B3N2P in C222, orthorhombic, S-on-N substitution (site 3 of 3), 1 of 8 replaced; r2SCAN+D4; substitution energy: 3.72 eV
Mg2Cu3Ge in P63/mmc, Li substituting for Mg, 1 in 12; r²SCAN; substitution energy: -0.05 eV
MgLa2GeO6 in R-3, In substituting for Ge, 1 in 4; r2SCAN+D3(BJ)-ATM; substitution energy: 3.65 eV
pyrite PtP2, Ni-on-Pt substitution, 1 of 8 replaced; r²SCAN; substitution energy: 1.38 eV
rhombohedral InSe, Al-on-Se substitution (site 2 of 2), 1 of 14 replaced; LDA (remark: doubtful: it includes the strain energy of another functional's geometry); substitution energy: 2.83 eV
ordered Ga0.25Al0.75Sb in Cc, monoclinic, Zn-on-Al substitution (site 1 of 3), 1 of 12 replaced; r2SCAN+SOC (remark: doubtful: it includes the strain energy of another functional's geometry); substitution energy: 0.65 eV
Ti3MoRu2 in P4/mmm, tetragonal, Ag-on-Ru substitution, 1 of 8 replaced; MS0 (remark: doubtful: it includes the strain energy of another functional's geometry); substitution energy: 1.80 eV
Hg2Zn4S5Se in P3m1, trigonal, Ga-on-Hg substitution (site 1 of 2), 1 of 6 replaced; rev-vdW-DF2 (remark: doubtful: it includes the strain energy of another functional's geometry); substitution energy: -0.65 eV
Au5GaSn4 in P1, triclinic, As-on-Sn substitution (site 2 of 4), 1 of 12 replaced; r2SCAN+SOC (remark: doubtful: it includes the strain energy of another functional's geometry); substitution energy: 0.57 eV
SiSSe in P-1, triclinic, Cl-on-S substitution, 1 of 12 replaced; rVV10; substitution energy: 0.74 eV
RuAl2 in I4/mmm, tetragonal, Cd-on-Ru substitution, 1 of 16 replaced; r²SCAN; substitution energy: 3.53 eV
beta-Nb2C in P-31m, Rh substituting for Nb, 1 in 18; GGA-PBEsol; substitution energy: 1.01 eV